Calculated properties

Within r2SCAN+rVV10, bismuth cadmium sulfide (Bi2CdS4) [C2/m] is found to have a bulk modulus of 42 GPa.

HfW2C2 [R-3m] was studied in DFT (r2SCAN), where its bulk modulus equals 306 GPa.

Hf4NbC4N [Cm] was studied in DFT (PBEsol), where its bulk modulus equals 268 GPa.

Within DFT (r2SCAN), intermetallic NiRh2Bi6 [Pnnm] is found to have a bulk modulus of 87 GPa.

Pt2GeSi [Pmn21] was studied in DFT (r2SCAN), where its bulk modulus equals 173 GPa.

Th3As5S [C2/m] was studied in DFT (r2SCAN), where its bulk modulus equals 95 GPa.

In3AsSe6 [P-1] was studied in r2SCAN+rVV10, where its bulk modulus equals 26 GPa.

MgSiO3 [C2/m] was studied in DFT (PBEsol), where its bulk modulus equals 133 GPa. Experiment gives MgSiO3 (perovskite, Pnma) a bulk modulus of 264 GPa (298 K, adiabatic, Brillouin scattering).